DFT results

With SevenNet-0 (machine-learned potential), we obtain for RbNaNiF₄ in I4mm (remark: without LO-TO splitting) a top optical phonon of 403 cm⁻¹.
Calculations on InGa₄As₂Sb₃ in R3m with PET-OMat-S (machine-learned potential) (remark: without LO-TO splitting) yield a top optical phonon of 240 cm⁻¹.